Calculated properties

- Mg2Pb2SnS5 in R3m: MACE-MPA-0 (machine-learned potential) (remark: without LO-TO splitting) ω$_{max}$(Γ) 291 cm^-1
- tetragonal Al$_{2}$NbRu$_{4}$Ti in P4/mmm: PBEsol B$_{0}$ 238 GPa
- monoclinic AsGa$_{2}$In$_{2}$P$_{3}$ in Pm: PET-OMat-S (machine-learned potential) highest Gamma-point phonon wavenumber of the calculated cell 344.2 cm^-1
- orthorhombic TaW$_{2}$ in Cmcm, on the lattice of W2Mo: PBEsol lowest zone-center optical phonon frequency (negative if imaginary) 127.9 cm^-1
- rhombohedral AlIn$_{2}$N$_{4}$Sc in R$\bar{3}$m: PBEsol ε$_{s}$ 38.0
- MgHgGe2As4 in I-4: vdW-DF2 calculated VBM–CBM gap 0.00 eV
- monoclinic As$_{4}$Hf$_{3}$Y$_{4}$Zr in C2/m: PBEsol (remark: without LO-TO splitting) ω$_{max}$(Γ) 235 cm^-1
- tetragonal Nb$_{6}$Se$_{4}$TaV in I4mm: PET-OMat-S (machine-learned potential) (remark: doubtful: it includes the strain energy of another functional's geometry) TaNb$_{3}$Se$_{2}$–Nb$_{3}$VSe$_{2}$ mixing energy (P4mm endmembers as reference) 3.853 meV/atom
- trigonal MgS$_{5}$SeZn$_{5}$ in P3m1: r2SCAN reciprocal of the direction-averaged inverse hole effective mass 0.469 m_0
- tetragonal CaS$_{2}$Sn in P4/mmm: HSE06 E$_{form}$ -1.34 eV atom⁻¹
- rhombohedral AsGa$_{7}$Sb$_{6}$ in R3m: PET-MAD-S 1.6 (machine-learned potential) B$_{0}$ 51 GPa
- tetragonal Ag$_{4}$CsKRb$_{2}$Te$_{4}$ in I4mm: GW (G0W0 from PBEsol) calculated minimum direct energy gap 1.504 eV